CsTaWO6 [Ima2] / r²SCAN / mass density 7.00 g/cm^3 / energy relative to competing phases -42 meV per atom / cohesive energy Ec 6.47 eV atom⁻¹
IBr [Cmcm] / rev-vdW-DF2 / mass density 4.71 g/cm^3 / energy relative to competing phases -32 meV per atom [experiment: IBr (Cmc21): density = 4.4135 g/cm³ (283 K)]
NaTaO3 [R-3] / r²SCAN / mass density 6.53 g/cm^3 / energy relative to competing phases 28 meV per atom / cohesive energy Ec 6.38 eV atom⁻¹ [experiment: NaTaO3 (perovskite type, Pnma): density = 7.119 g/cm³ (X-ray cell volume)]
Na2Cd2SnAs [P4mm] / r²SCAN / mass density 5.11 g/cm^3 / energy relative to competing phases 29 meV per atom / cohesive energy Ec 2.07 eV atom⁻¹ / total density of states (TDOS) at EF 0.14 per eV per atom
LiPdH2 [P4/mmm] / r²SCAN / mass density 6.13 g/cm^3 / cohesive energy Ec 2.94 eV atom⁻¹ / total density of states (TDOS) at EF 0.185 per eV per atom
Ca3(BO3)2 [R-3c] / r²SCAN+rVV10 / mass density 3.17 g/cm^3 / energy relative to competing phases -60 meV per atom / cohesive energy Ec 6.50 eV atom⁻¹ [experiment: density = 3.096 g/cm³ (calculated from X-ray cell)]
RbCuTe [Pmma] / r²SCAN+rVV10 / mass density 4.55 g/cm^3 / energy relative to competing phases 61 meV per atom / cohesive energy Ec 3.12 eV atom⁻¹
RbBa4B3N6 [Im-3m] / r²SCAN / mass density 4.62 g/cm^3 / energy relative to competing phases 24 meV per atom / cohesive energy Ec 5.11 eV atom⁻¹
Ni3Sn [P63/mmc] / GGA-PBEsol / mass density 9.86 g/cm^3 / total density of states (TDOS) at EF 0.52 per eV per atom
Cs2KAsF6 [Fm-3m] / r²SCAN+rVV10 / mass density 4.27 g/cm^3 / cohesive energy Ec 3.83 eV atom⁻¹
CsCl-type ThTe / r²SCAN / mass density 10.36 g/cm^3 / energy relative to competing phases -58 meV per atom / cohesive energy Ec 5.35 eV atom⁻¹ / total density of states (TDOS) at EF 0.43 per eV per atom [experiment: density = 10.61 g/cm³ (CsCl type, X-ray density)]
Na4Mg5Se5Cl4 [Pmn2_1], NM calculation / r²SCAN / mass density 2.64 g/cm^3 / cohesive energy Ec 3.41 eV atom⁻¹
BaLaBiSeS3 [Pnma] / r²SCAN / mass density 5.60 g/cm^3 / energy relative to competing phases -24 meV per atom / cohesive energy Ec 4.61 eV atom⁻¹
LiSrFe4P4 [P4/mmm] / GGA-PBEsol / mass density 5.21 g/cm^3 / total density of states (TDOS) at EF 0.52 per eV per atom
CsPdSn [P2_1/m] / r²SCAN / mass density 5.76 g/cm^3 / cohesive energy Ec 3.11 eV atom⁻¹ / total density of states (TDOS) at EF 0.21 per eV per atom
NH4AgCl4 [P-4] / r²SCAN+rVV10 / mass density 2.45 g/cm^3 / cohesive energy Ec 2.83 eV atom⁻¹
LaInO2 [R-3m] / r²SCAN / mass density 6.17 g/cm^3 / energy relative to competing phases 352 meV per atom
KIO3 [P-421c] / r²SCAN / mass density 3.98 g/cm^3 / energy relative to competing phases -92 meV per atom / cohesive energy Ec 3.12 eV atom⁻¹ [experiment: KIO3 (P1): density = 3930 kg/m³ (305 K)]
GaPSeS3 [P1] / r²SCAN+rVV10 / mass density 3.32 g/cm^3 / energy relative to competing phases 3 meV per atom / cohesive energy Ec 3.56 eV atom⁻¹
NaPdSn [Pnma] / r²SCAN / mass density 6.31 g/cm^3 / energy relative to competing phases 17 meV per atom / cohesive energy Ec 3.23 eV atom⁻¹ / total density of states (TDOS) at EF 0.43 per eV per atom
K2HgP2O7 [C2/c] / r²SCAN / mass density 4.41 g/cm^3 / energy relative to competing phases 2 meV per atom / cohesive energy Ec 4.53 eV atom⁻¹
HfOsP [P-62m] / r²SCAN / mass density 14.72 g/cm^3 / energy relative to competing phases 15 meV per atom / cohesive energy Ec 6.91 eV atom⁻¹ / total density of states (TDOS) at EF 0.62 per eV per atom
Cu3VSe4 [Pmn21] / r²SCAN / mass density 5.43 g/cm^3 / energy relative to competing phases 85 meV per atom / cohesive energy Ec 3.80 eV atom⁻¹
DyMg5CuAg3 [R3m] / r²SCAN / mass density 5.77 g/cm^3 / energy relative to competing phases 47 meV per atom / total density of states (TDOS) at EF 0.47 per eV per atom
Ba(BF4)2 [C2/m] / r²SCAN / mass density 3.72 g/cm^3 / energy relative to competing phases -87 meV per atom / cohesive energy Ec 5.45 eV atom⁻¹
BaZr(PO4)2 [P-3m1] / r²SCAN+rVV10 / mass density 3.89 g/cm^3 / energy relative to competing phases 9 meV per atom / cohesive energy Ec 6.28 eV atom⁻¹
BaCaNCl [P21/m], no spin / r²SCAN+rVV10 / mass density 4.11 g/cm^3 / cohesive energy Ec 4.37 eV atom⁻¹
La2C2H [C2/c] / r²SCAN / mass density 5.28 g/cm^3 / energy relative to competing phases -19 meV per atom / cohesive energy Ec 5.55 eV atom⁻¹ / total density of states (TDOS) at EF 0.32 per eV per atom
Na2Ca2LuSbF12 [P3], no spin / r²SCAN / mass density 4.91 g/cm^3 / cohesive energy Ec 4.92 eV atom⁻¹
PaScOs2 [Fm-3m] / r²SCAN / mass density 14.56 g/cm^3 / energy relative to competing phases 128 meV per atom / cohesive energy Ec 7.03 eV atom⁻¹ / total density of states (TDOS) at EF 0.77 per eV per atom
La4Bi2O6(SO4)Se2 [P1] / r²SCAN / mass density 6.25 g/cm^3 / cohesive energy Ec 5.49 eV atom⁻¹
Hg2SnCl6 [P-1] / r²SCAN / mass density 5.05 g/cm^3 / energy relative to competing phases 18 meV per atom / cohesive energy Ec 2.25 eV atom⁻¹